First-principles data

## HgCuAgI<sub>4</sub> (space group P222, No. 16)
PBE results
lattice constant a: 6.272 Å
lattice constant b: 6.402 Å
lattice constant c: 6.515 Å